crystal & space group & case & theory & remark & result \\
\hline
Li2CdSiO4 & Pmn21 & - & r2SCANh & - & calculated max. energy gap near E$_F$ 4.301 eV; calculated gap between the highest occupied and lowest unoccupied levels 4.301 eV \\
monoclinic Co$_2$Pt$_2$NiAl & No. 12 & (010) surface, film thickness 5.5 Å & PBEsol & - & surface formation energy 2.40 J/m2 \\
trigonal PbClI & No. 156 & - & HSE06 & - & calculated bandgap 3.44 eV \\
cubic TiFe$_2$Si & No. 225 & - & HISS+SOC & - & atomic volume 11.0 Å3/atom \\
hexagonal YHg$_3$ & No. 194 & - & r2SCAN+SOC & - & density of states within about 0.4 eV of the Fermi energy 0.491 states/eV per atom \\
orthorhombic ordered Cu$_2$ZnSi$_{0.5}$Ge$_{0.5}$S$_4$ & No. 38 & - & PBEsol & - & atomic volume 18.0 Å3/atom \\
cubic ZrTiMoPd & No. 216 & (110) surface, film thickness 9.1 Å & PBEsol & - & workfunction 4.38 eV \\
HfZr3S8 & P2/m & - & PBEsol & doubtful: it includes the strain energy of another functional's geometry & heat of formation -1.68 eV atom⁻¹ \\
rhombohedral Sc$_4$Pd$_2$AuIn & No. 166 & (11$\bar{2}$0) surface, film thickness 9.5 Å & PBEsol & - & density of states within about 0.2 eV of the Fermi energy 0.820 states/eV per atom \\
tetragonal B$_3$N$_2$P & No. 119 & (100) surface, film thickness 5.5 Å & r2SCAN & - & conduction band minimum below the vacuum level 4.18 eV \\
orthorhombic Mg$_5$BeNiO$_8$ & No. 71 & - & PBEsol & - & electron effective mass 0.93 m_e \\
tetragonal Ba$_2$CuN$_2$ & No. 139 & - & r2SCAN & - & density of states within about 0.2 eV of the Fermi energy 0.730 states/eV per atom \\
trigonal Ru$_{11}$Rh$_3$ & No. 156 & substitutional Ag impurity at the Ru site (site 11 of 11), with 3.03% silver & r2SCAN & - & unit-cell parameter a 2.705 Å; cell parameter along the c axis 30.08 Å; doped-site bond distance d$_{avg}$, averaged over the 12 nearest neighbours 2.721 Å; relative change in volume per atom 0.512 % \\
orthorhombic WIr$_2$Rh & No. 38 & neutral W-on-Rh antisite defect, 32-site supercell & HISS & - & density of states within about 0.4 eV of the Fermi energy 0.402 states/eV per atom \\
monoclinic NaHgSe & No. 12 & (010) surface, film thickness 8.0 Å & HSE12 & - & calculated bandgap 2.91 eV \\
monoclinic ordered CuInSe$_{1.5}$S$_{0.5}$ & No. 5 & - & HSE06 & - & heat of formation -0.60 eV atom⁻¹ \\
orthorhombic Ta$_2$TiCr$_3$P$_3$ & No. 38 & - & LDA (VWN) & - & density of states within about 0.4 eV of the Fermi energy 0.635 states/eV per atom \\
orthorhombic Ag$_3$PSe$_4$ & No. 31 & substitutional In impurity at the Ag site (site 2 of 2), sublattice concentration 1/12 & HSE06 & doubtful: it includes the strain energy of another functional's geometry & substitution energy 0.28 eV \\
cubic Rb$_2$NbCl$_6$ & No. 225 & substitutional Br impurity at the Cl site, sublattice concentration 1/24 & r2SCAN & - & density of states within about 0.4 eV of the Fermi energy 0.807 states/eV per atom \\
AgSn2As3 & Cc & C substituting for As (site 1 of 3), 1 in 18 & r2SCAN & - & substitution energy 2.72 eV \\
cubic K$_2$NaIrH$_6$ & No. 225 & (110) surface, film thickness 5.7 Å & HISS & - & ionization energy 5.18 eV \\
tetragonal Fe$_4$Co$_7$Pt$_3$ & No. 99 & - & PET-OMat-S (machine-learned potential) & - & B$_0$ 183 GPa \\
t-zirconium(IV) oxide & - & substitutional Ag impurity at the Zr site, with 25% silver & r2SCAN & - & cell parameter along the c axis 5.161 Å; doped-site bond distance d$_{avg}$, averaged over the 4 nearest neighbours 2.028 Å; relative change in volume per atom 0.436 % \\
LaOH & R-3m & (11-20) surface, 10.0 Å film & HSE06 & - & calculated bandgap 3.56 eV \\